Calculated properties

With r2SCAN+rVV10, we obtain for a surface Zr atom (bonded to 6 O and H; 1.3 Å below the adsorbate-free surface's top heavy atom) beside intact adsorbed SiH2I2 on hydroxylated (-111) surface of monoclinic ZrO2 with 4.5 bridging OH groups per nm² (θ = 0.75 nm⁻²) (remark: at best metastable, as a reacted form is lower; a bond of the surface opens) a distance from Zr to its nearest bonded O neighbour of 2.03 angstrom, a maximum bond distance r_max(Zr–O) of 2.36 angstrom and a r(Zr-H) of 2.21 angstrom.